formula, space group, theory, result
Ta2GeB, "P63/mmc, hexagonal", r2SCAN, distance between the nearest tantalum and boron atoms 2.26 Å; distance between the nearest tantalum and germanium atoms 2.70 Å
LiPbNpCl6, "P-31c, trigonal", r2SCAN+rVV10, distance between the nearest lithium and chlorine atoms 2.57 Å; distance between the nearest neptunium and chlorine atoms 2.74 Å; distance between the nearest lead and chlorine atoms 2.89 Å
WO3, P-421m, r2SCAN, distance between the nearest tungsten and oxygen atoms 1.74 Å
Rh3Cu5, "Cmmm, orthorhombic", r2SCAN, shortest Cu–Cu bond length 2.57 Å; distance between the nearest rhodium and copper atoms 2.57 Å
Sc3Au2Al4, "C2/m, monoclinic", r2SCAN, distance between the nearest gold and aluminum atoms 2.54 Å; distance between the nearest scandium and aluminum atoms 2.95 Å
V3C, "Cmcm, orthorhombic", r2SCAN, distance between the nearest vanadium and carbon atoms 2.13 Å
K2Np(PO4)2, "P-3, trigonal", r2SCAN, distance between the nearest phosphorus and oxygen atoms 1.51 Å; distance between the nearest neptunium and oxygen atoms 2.25 Å; distance between the nearest potassium and oxygen atoms 2.62 Å
ScGa6Al2, "P21/c, monoclinic", r2SCAN, distance between the nearest gallium and aluminum atoms 2.65 Å; shortest Ga–Ga bond length 2.65 Å; distance between the nearest scandium and gallium atoms 2.79 Å
CoWO3F2, "Cmcm, orthorhombic", r2SCAN+U, distance between the nearest tungsten and oxygen atoms 1.75 Å; distance between the nearest cobalt and oxygen atoms 1.95 Å; distance between the nearest tungsten and fluorine atoms 2.14 Å
Sc4Ni2Al, "P63/mmc, hexagonal", r2SCAN, distance between the nearest scandium and nickel atoms 2.48 Å; distance between the nearest scandium and aluminum atoms 2.70 Å
LiYbS2, R-3m, r2SCAN, distance between the nearest ytterbium and sulfur atoms 2.69 Å; distance between the nearest lithium and sulfur atoms 2.71 Å
CeAsSe, "Pnma, orthorhombic", r2SCAN, shortest As–As bond length 2.51 Å; distance between the nearest cerium and selenium atoms 2.97 Å
Ba2Mg3Al, R-3m, r2SCAN, shortest Mg–Mg bond length 3.22 Å; distance between the nearest magnesium and aluminum atoms 3.23 Å; distance between the nearest barium and magnesium atoms 3.75 Å
La4YS5, "I4/m, tetragonal", r2SCAN, distance between the nearest yttrium and sulfur atoms 2.79 Å; distance between the nearest lanthanum and sulfur atoms 2.92 Å
Rb6OSe2, "P-3m1, trigonal", r2SCAN+rVV10, distance between the nearest rubidium and oxygen atoms 2.68 Å; distance between the nearest rubidium and selenium atoms 3.50 Å
Cu6OF11, "Amm2, orthorhombic", r2SCAN, distance between the nearest copper and oxygen atoms 1.86 Å; distance between the nearest copper and fluorine atoms 1.91 Å